DFT results

With r2SCAN+D3(BJ), we obtain for GaAl4B3N8 (P3m1) a unit-cell edge length a of 2.940 Å, a lattice parameter c of 28.00 Å, a calculated density of 2.552 g cm⁻³ and an average nearest-neighbor distance ⟨dNN⟩ of 1.699 Å.

With PBEsol, we obtain for URh5Al2 (I4/mmm) a cell volume per atom of 14.4 Å3/atom.

With MEAM (force field), we obtain for Mn2Fe3Co5 (P4/mmm) (at a pressure of 12 GPa) a cell volume per atom of 10.9 Å3/atom.

Calculations on CrBrI2 (Ama2) with r2SCAN+rVV10 (remark: not the ground state) yield a largest single-site spin moment (m_max) of 3.056 μB.

With rev-vdW-DF2, we obtain for HfSnPt2Se8 (P2/m) a cell volume per atom of 23.5 Å3/atom.

With PBEsol, we obtain for Ti5Mg2 (C2/m) (+0.75% uniaxial strain parallel to [010]) a cell volume per atom of 17.6 Å3/atom.

With vdW-DF-C09, we obtain for Pb7Se3Te4 (R-3m) (14% unlike-species pairs, R-3m ordering) (remark: doubtful: it includes the strain energy of another functional's geometry) an energy difference ΔE with respect to the R3m ordered configuration of 0.361 meV/atom.

With MACE-MPA-0 (machine-learned potential), we obtain for Mg2La3In (Cmmm) a wavenumber of the lowest-lying optical phonon at the Brillouin zone centre (negative if imaginary) of 28.95 1/cm.

Calculations on WInO4 (P-3m1) with HSE06 yield a calculated smallest direct gap of 5.233 eV.

With rev-vdW-DF2, we obtain for WVSTe3 (P3m1) (antiferromagnetic order between adjacent (0001) planes) a magnetization M of 0.01 μB/atom.

With HSE06, we obtain for Y4FeRuCo2 (Pm) (remark: doubtful) a cell volume per atom of 22.5 Å3/atom.

With LDA, we obtain for NbCo2Si (Fm-3m) a N(E) within ~0.2 eV of EF of 1.167 states/eV per atom, an average vF of 1.876 10⁵ m/s, a spin polarization P close to the Fermi level of -49.29 % and a largest single-site spin moment (m_max) of 0.604 μB.

With AM05, we obtain for MgSc2O4 (Cmce) (using the MgLu2O4 cell parameters) a calculated smallest direct gap of 3.165 eV.

Calculations on TiZn7 (Fm-3m) with vdW-DF2 yield a calculated Eg of 0.00 eV.

Calculations on Fe6PtNi2 (P-3m1) with AM05 yield a magnetization M of 1.92 μB/atom.

Calculations on HgAl2O4 (P-42m) with r2SCAN (remark: doubtful) yield a mh* (harmonic average over directions) of 4.075 m_e.